Simulation summary

compound, space group, method, other spins edge below the valence band top [eV], other spins edge above the conduction band bottom [eV]
Na3Ni3AsO8, P-1, r²SCAN+U, 0.95, 1.71
C8H12FeKN8, C2/c, r²SCAN+rVV10, 0.59, 3.23
WPO5, P212121, r²SCAN+U, 2.83, 0.17
NaLi2PdF8, P2/m, r2SCAN, 0.00, 1.27